According to PBEsol, Ca₂S₃O₃ (C2) (remark: doubtful: the cell and its end members may not have kept one structure) has an energy relative to the composition-weighted average of CaO₃ and CaS₃ in their Aea2 forms of -221.2 meV atom⁻¹.